{"compound": "2H-Se₂W", "system": "Znᵢ defect", "method": "DD-RSH-CAM", "r_min(Zn–Se), charge state q = +2 [angstrom]": 2.56}